First-principles data

* Ti3GaN2 [P63/mmc], C substituting for N, 1 in 16: r²SCAN a-axis length 3.007 angstrom, cell length c 18.08 angstrom, ⟨d⟩ from the doped site to its 6 NNs 2.102 angstrom, ΔV_atom/V_atom 0.399 %
* tetragonal intermetallic PuIn(101) surface [P4/mmm, No. 123], 10.5 Å film: LDA net magnetization 2.85 μB per atom
* Zr5GaSn2 [I4/mcm]: PBEsol ΔHf -0.65 eV per atom
* orthorhombic intermetallic Ca2NiCuSn4(010) surface [Amm2, No. 38], 6.5 Å film: PBEsol N(E) within ~0.2 eV of EF 0.591 states/eV per atom
* orthorhombic intermetallic Co2NiCu5 [Pmm2, No. 25], neutral point defect V_{Ni}, 32-atom cell: r²SCAN N(E) within ~0.4 eV of EF 0.582 states/eV per atom, spin polarization ratio near the Fermi energy -40.09 %, total spin moment per cell 15.04 Bohr magnetons, largest on-site spin moment 1.943 Bohr magnetons
* TiPd3 [I4/mmm], Au substituting for Pd (site 2 of 2), 1 in 24: r2SCAN+rVV10 N(E) within ~0.4 eV of EF 0.524 states/eV per atom
* monoclinic ordered PtS0.75Se1.25 [Cm, No. 8], sheet, 2 layers: HISS (remark: doubtful) ionization energy 5.50 eV
* Sn8Ge7Si [P3m1], neutral Sn interstitial, 48-atom cell: optB88-vdW N(E) within ~0.4 eV of EF 0.194 states/eV per atom
* monoclinic intermetallic Ca3PdZn8(100) surface [C2/m, No. 12], 4.4 Å film: r²SCAN mean NN distance 2.682 angstrom, film thickness (nucleus to nucleus) 2.988 angstrom, shortest interatomic distance 2.517 angstrom
* monoclinic lead cobalt tungsten oxide Pb2CoWO6 [C2/m, No. 12], point defect Ga_{Co}, 1 in 4: r²SCAN (remark: not the ground state) total spin moment per cell 8 Bohr magnetons
* Sc3InAl3N7 [Cm], Pb substituting for Sc (site 3 of 3), 1 in 9: r²SCAN total spin moment per cell 1 Bohr magnetons, largest on-site spin moment 0.186 Bohr magnetons
* WMo3Se6Te2 [Imm2], neutral W-on-Se antisite (site 1 of 3), 24-atom cell: HSE06 (remark: doubtful: the run may have ended in a false, metastable or unconverged electronic or spin state) calculated maximum gap around the Fermi energy 0.251 eV, calculated energy gap between occupied and unoccupied states 0.000 eV